[r2SCAN+U] Cu2Mn3Sn(PO4)6 (P1): volume = 12.0 Å³ per atom
[r²SCAN] Y6SbAs2P3 (C2/m) (remark: metallic, and in good metals electrons carry most of the heat): bulk over shear modulus = 1.46, longitudinal sound speed = 5.56 km/s, transverse sound speed = 3.33 km/s, mean sound speed = 3.68 km/s, Debye temperature = 377 K, minimum lattice thermal conductivity = 0.80 W/(m K)
[r²SCAN] NiPt2Au (P4/mmm): reflectance (450 nm) = 61 %, reflectance (550 nm) = 68 %, reflectance (633 nm) = 69 %, reflectance (650 nm) = 70 %
[r²SCAN] Ba1 Cu1 P1 (I41md): mean Bader charge (Ba) = 1.29 e, mean Bader charge (Cu) = 0.01 e, mean Bader charge (P) = -1.29 e
[r²SCAN] La1 Ni1 Pd1 Si2 (I-4m2): elastic constant (C11) = 209 GPa, elastic constant (C12) = 76.8 GPa, elastic constant (C13) = 95.7 GPa, elastic constant (C33) = 191 GPa, elastic constant (C44) = 74.5 GPa, elastic constant (C66) = 48.5 GPa
[r²SCAN] Cs3Re4O4(PO4)3 (P-43m): field gradient Vzz (Cs) = 15.5 ×10²¹ V/m², field gradient's asymmetry (Cs) = 0.06, quadrupole coupling size (Cs) = 1.29 MHz, highest NQR line (Cs) = 0.275 MHz, field gradient Vzz (Re) = 10.6 ×10²¹ V/m², field gradient's asymmetry (Re) = 0.27
[r2SCAN+rVV10] CaAgTeBr (R-3m): electron mass (in the ab plane) = 0.33 m_e, electron mass (along c) = 0.29 m_e
[r2SCAN+rVV10] F1 Sb3 Sr5 (I4/mcm): mean Bader basin volume (Sr) = 21.4 Å³, mean Bader basin volume (Sb) = 55.9 Å³, mean Bader basin volume (F) = 16.3 Å³
[r²SCAN] B1 Ga6 Ni10 (P-31m): width of hyperbolic range = 0.00 eV, mean interband ε2 from 800 to 2500 nm = 31
[r²SCAN] Co1 Pt1 Sc2 (P4/mmm): electrons per atom (filled shells, Sc 3d) = 1.9, band centre from the Fermi level (filled shells, Sc 3d) = -2.36 eV, electrons per atom (filled shells, Co 3d) = 7.9, band centre from the Fermi level (filled shells, Co 3d) = -2.04 eV, electrons per atom (filled shells, Pt 5d) = 9.0, band centre from the Fermi level (filled shells, Pt 5d) = -3.82 eV
[r2SCAN+rVV10] Br6 Rb1 Sc1 Sn1 (P312): energy above hull = 43 meV/atom, cohesive energy = 3.51 eV/atom, density = 3.68 g/cm³, formation energy with spin-orbit coupling = -1.568 eV/atom
[r2SCAN+rVV10 shifted to the HSE06 gap] Ba2 Ge1 Sb2 (P21/c): refractive index at long wavelengths = 3.47, electronic permittivity = 12.1, refractive index at 589 nm = 3.61, birefringence at long wavelengths = 0.435, birefringence at 589 nm = 0.419, onset of direct absorption at 1 per μm = 1.10 eV
[r²SCAN] B4 Mo1 Tb1 (Pbam): mean Bader basin volume (Tb) = 14.2 Å³, mean Bader basin volume (Mo) = 13.2 Å³, mean Bader basin volume (B) = 9.1 Å³
[r²SCAN] In1 Ir4 Ti5 (P4/mmm): colour CIELAB (L*) = 79, colour CIELAB (a*) = -2, colour CIELAB (b*) = 0.00, colour CIELAB (C*) = 2
[r²SCAN] Al1 Ni1 Sc2 (P4/mmm): states at the Fermi level per eV per atom of its element (Sc 3d) = 0.56, states at the Fermi level per eV per atom of its element (Ni 3d) = 0.53, states at the Fermi level per eV per atom of its element (Al 3p) = 0.33
[r²SCAN] HfZr2Ru5B2 (P4/mbm): electrons per atom (filled shells, Hf 5d) = 2.9, band centre from the Fermi level (filled shells, Hf 5d) = -2.40 eV, electrons per atom (filled shells, Zr 4d) = 2.8, band centre from the Fermi level (filled shells, Zr 4d) = -2.43 eV, electrons per atom (filled shells, Ru 4d) = 7.3, band centre from the Fermi level (filled shells, Ru 4d) = -2.47 eV